compound	space group	case	theory	magnetic moment [μB per atom]
Zr₄MnRh₃	#123	(110) slab, 11.4 Å slab	GGA-PBEsol	0.12
LaCr₂SiGeC	#99	-	mBEEF	0.47